Ba4GeBr3 (P2/c) was studied in r2SCAN+rVV10, where its Ba-5d N(E$_F$) per eV per Ba atom equals 0.59, its Ge-4s N(E$_F$) per eV per Ge atom equals 0.005, its Ge-4p N(E$_F$) per eV per Ge atom equals 0.13 and its Br-4p N(E$_F$) per eV per Br atom equals 0.026.